Simulation summary

## β-ZrF4(100), ligand transfer F* + SiCl3(CH3) → Cl* + SiFCl2(CH3), which hands Cl to a top Zr atom (originally bonded to 6 F), 1.54 nm² cell
r2SCAN+rVV10 results
Cl-Zr separation at the saddle point (bond formed in the reaction): 2.55 Å
Si-F separation at the saddle point (bond formed in the reaction): 1.96 Å
r(Si-Cl) at the TS, bond broken: 2.37 Å
r(F-Zr) at the TS, bond broken: 2.09 Å
ν_imag of the transition state (lower bound): 96 1/cm